DFT results

PbLaAgSeTe2 (Cmcm)
functional: DFT (PBEsol)
remark: without LO-TO splitting
highest optical phonon frequency at Γ: 152 cm-1

PrCoCuB2 (F222)
functional: PET-OMat-S (machine-learned potential)
atomic volume: 13.3 Å³ per atom

VGaRu2 (P4/mmm)
functional: PBEsol+SOC
electronic density of states near the Fermi level (within about 0.2 eV): 0.454 states/eV per atom

zinc orthosilicate-III (Pnma), (010)-plane biaxial strain: -0.5%
functional: r2SCAN meta-GGA
calculated minimum vertical band gap: 3.378 eV
experiment: unstrained Zn2SiO4 (willemite, R-3): band gap 5.4 eV

TaTiGe (I4/mmm)
functional: HSE12s
atomic volume: 16.1 Å³ per atom

RuPt3 (Cmmm)
functional: TPSS
calculated band gap: 0.00 eV

Re4S5Se3 (P3m1)
functional: EV93
electronic density of states near the Fermi level (within about 0.4 eV): 0.957 states/eV per atom

GaAl2PAs2 (P3m1)
functional: PET-OMAD-S (machine-learned potential)
B0: 71 GPa

Cs2LiAuF6 (I4/mmm)
functional: rev-vdW-DF2
calculated band gap: 1.81 eV

tetragonal LiYO2 (I4_1/amd)
functional: r2SCAN meta-GGA
remark: without LO-TO splitting
highest optical phonon frequency at Γ: 510 cm-1

MgS (magnesium sulphide) (R3m)
functional: r2SCAN meta-GGA
lowest zone-center optical phonon frequency (negative if imaginary): 47.68 cm-1
mean electronic dielectric constant ε∞: 3.760
long-wavelength index of refraction (isotropic average): 1.939
double refraction (ne − no): 0.007
experiment: MgS (Fm-3m): refractive index 2.268 (at 589 nm, 298 K); MgS (rock-salt, Fm-3m): electronic permittivity 5.11

Ca2MgTe3 (P-3m1)
functional: HSE06 hybrid DFT
remark: doubtful: it includes the strain energy of another functional's geometry
E_f: -1.54 eV per atom

MgCd2Se3 (Cmc2_1)
functional: HISS
remark: without LO-TO splitting
highest optical phonon frequency at Γ: 283 cm-1

ordered Mg0.75Zn0.25O (R-3m), uniaxial [1-100] strain of +0.8%
functional: r2SCAN meta-GGA
E_strained − E_unstrained: 0.499 meV atom⁻¹
longitudinal stress in uniaxial tension (+) or compression (−): 2.325 GPa

CdPb3Se3Te (R3m)
functional: HSE06 hybrid DFT
E_f: -0.49 eV per atom

Ba3Ti2O6 (I4/mmm)
functional: DFT (PBEsol)
electronic density of states near the Fermi level (within about 0.4 eV): 0.443 states/eV per atom
G_VRH: 56.62 GPa
Young's modulus E in the Hill approximation: 144.8 GPa
C11: 214.5 GPa
C12: 99.40 GPa
C13: 60.86 GPa